3R-MoS2 in R3m, H on S's site, on the 3a site with 3 Mo neighbours at a mean 2.40 Å; r²SCAN+rVV10 with HSE06 band edges (remark: this method missed its lab check); highest stable charge state 1 e; lowest stable defect charge state -1 e
AlH adsorbed on Rh(111); optB88-vdW//rev-vdW-DF2 (remark: the same calculation in rev-vdW-DF2 missed its lab check); formation energy using bulk aluminum and the gas-phase H2 molecule as references -1.54 eV